platinum dialuminide (PtAl$_{2}$) in Fm$\bar{3}$m (fluorite structure, (110)[1$\bar{1}$0] shear, other stress components relaxed) was studied in r2SCAN (remark: past the first instability in r2SCAN), where its Cauchy shear stress at 35% shear strain equals 15.1 GPa, its Cauchy shear stress at 38.5% shear strain equals 17.3 GPa, its Cauchy shear stress at 42% shear strain equals 19.3 GPa and its Cauchy shear stress at 42.9% shear strain equals 19.8 GPa.
gallium antimonide (GaSb) in F$\bar{4}$3m (fully relaxed (111)[1$\bar{1}$0] shear deformation) was studied in PBEsol, where its Cauchy shear stress at 21% shear strain equals 3.69 GPa, its Cauchy shear stress at 24.5% shear strain equals 3.72 GPa and its Cauchy shear stress at 28% shear strain equals 3.62 GPa.
Within PBEsol, titanium disilicide (TiSi$_{2}$) in Cmcm (C49, axes ordered a < c < b, (001)[100] shear, other stress components relaxed) (remark: past the first instability in r2SCAN) is found to have a Cauchy shear stress at 17.5% shear strain of 18.8 GPa, a Cauchy shear stress at 21% shear strain of 18.9 GPa and a Cauchy shear stress at 24.5% shear strain of 18.5 GPa.
CuBe in Pm$\bar{3}$m (fully relaxed (112)[$\bar{1}$$\bar{1}$1] shear deformation) was studied in PBEsol, where its Cauchy shear stress at 31.5% shear strain equals 4.65 GPa.
titanium diboride (TiB$_{2}$) in P6/mmm (AlB$_{2}$-type phase, under pure shear stress on (0001) along [1$\bar{1}$00]) was studied in r2SCAN, where its Cauchy shear stress at 21% shear strain equals 42.3 GPa, its Cauchy shear stress at 24.5% shear strain equals 45.0 GPa, its Cauchy shear stress at 28% shear strain equals 46.3 GPa, its Cauchy shear stress at 31.5% shear strain equals 46.4 GPa and its Cauchy shear stress at 35% shear strain equals 45.1 GPa.
Within r2SCAN, boron arsenide (BAs) in F$\bar{4}$3m (constant hydrostatic P = −2 GPa, (111)[11$\bar{2}$] shear, other σ$_{ij}$ relaxed, stress and strain referenced to the state under P alone) is found to have a Cauchy shear stress at 1.4% shear strain of 1.66 GPa, a Cauchy shear stress at 3.5% shear strain of 4.04 GPa, a Cauchy shear stress at 7% shear strain of 7.70 GPa, a Cauchy shear stress at 10.5% shear strain of 10.9 GPa, a Cauchy shear stress at 14% shear strain of 13.5 GPa and a Cauchy shear stress at 17.5% shear strain of 15.5 GPa.
iridium oxide (IrO$_{2}$) in P4$_{2}$/mnm (rutile type, shear system (010)[001], other stress components held at zero) was studied in r2SCAN (remark: run without spin, though a magnetic state lies lower at the highest stress; past the peak, where the crystal may have given way), where its Cauchy shear stress at 42.9% shear strain equals 40.1 GPa.
Within PBEsol, titanium dioxide (TiO$_{2}$) in P4$_{2}$/mnm (rutile type, shear system (010)[001], other stress components held at zero) (remark: past the first instability in r2SCAN) is found to have a Cauchy shear stress at 3.5% shear strain of 4.18 GPa, a Cauchy shear stress at 7% shear strain of 8.28 GPa, a Cauchy shear stress at 10.5% shear strain of 12.2 GPa, a Cauchy shear stress at 14% shear strain of 15.9 GPa, a Cauchy shear stress at 17.5% shear strain of 19.3 GPa and a Cauchy shear stress at 21% shear strain of 22.2 GPa.
Within r2SCAN, PdSi in Pnma (MnP-type structure, axes b < a < c, in shear on (001) along [010], other stresses relaxed) is found to have a Cauchy shear stress at 1.4% shear strain of 1.20 GPa, a Cauchy shear stress at 3.5% shear strain of 2.98 GPa, a Cauchy shear stress at 7% shear strain of 5.62 GPa and a Cauchy shear stress at 10.5% shear strain of 7.16 GPa.
Within RPBE, lithium fluoride (LiF) in Fm$\bar{3}$m (fully relaxed (001)[110] shear deformation) is found to have a Cauchy shear stress at 1.4% shear strain of 0.80 GPa, a Cauchy shear stress at 3.5% shear strain of 1.97 GPa, a Cauchy shear stress at 7% shear strain of 3.84 GPa, a Cauchy shear stress at 10.5% shear strain of 5.44 GPa, a Cauchy shear stress at 14% shear strain of 6.63 GPa and a Cauchy shear stress at 15.8% shear strain of 6.96 GPa.
Within PBEsol, indium antimonide (InSb) in F$\bar{4}$3m (fully relaxed (111)[1$\bar{1}$0] shear deformation) is found to have a Cauchy shear stress at 1.4% shear strain of 0.22 GPa, a Cauchy shear stress at 3.5% shear strain of 0.58 GPa, a Cauchy shear stress at 7% shear strain of 1.13 GPa, a Cauchy shear stress at 10.5% shear strain of 1.63 GPa, a Cauchy shear stress at 14% shear strain of 2.05 GPa and a Cauchy shear stress at 17.5% shear strain of 2.38 GPa.
AlAs in F-43m (in shear on (110) along [1-10], other stresses relaxed) was studied in PBEsol, where its Cauchy shear stress at 42% shear strain equals 5.41 GPa and its Cauchy shear stress at 45.5% shear strain equals 5.34 GPa.
Within r2SCAN, tungsten carbide (WC) in P$\bar{6}$m2 (WC-type phase, under pure shear stress on (11$\bar{2}$0) along [0001]) is found to have a Cauchy shear stress at 21% shear strain of 42.4 GPa, a Cauchy shear stress at 24.5% shear strain of 41.6 GPa and a Cauchy shear stress at 28% shear strain of 38.9 GPa.
Within r2SCAN, cobalt disilicide (CoSi$_{2}$) in Fm$\bar{3}$m (fluorite structure, (110)[001] shear, other stress components relaxed) is found to have a Cauchy shear stress at 1.4% shear strain of 1.41 GPa, a Cauchy shear stress at 3.5% shear strain of 3.51 GPa, a Cauchy shear stress at 7% shear strain of 6.47 GPa and a Cauchy shear stress at 10.5% shear strain of 8.46 GPa.
Within r2SCAN, Al3Sc in Pm-3m (L12 structure, in shear on (110) along [1-10], other stresses relaxed) is found to have a Cauchy shear stress at 19.2% shear strain of 10.4 GPa and a Cauchy shear stress at 21% shear strain of 10.1 GPa.
Within RPBE, an ordered alloy with Se on 1 of 16 Ge sites in germanium (Ge) in Fd$\bar{3}$m (electrically neutral F$\bar{4}$3m cell of Ge$_{15}$Se, shear loading along [11$\bar{2}$] on (111), fully relaxed apart from the imposed shear) is found to have a Cauchy shear stress at 1.4% shear strain of 0.31 GPa, a Cauchy shear stress at 3.5% shear strain of 0.75 GPa, a Cauchy shear stress at 7% shear strain of 1.37 GPa, a Cauchy shear stress at 10.5% shear strain of 1.88 GPa, a Cauchy shear stress at 14% shear strain of 2.31 GPa and a Cauchy shear stress at 17.5% shear strain of 2.67 GPa.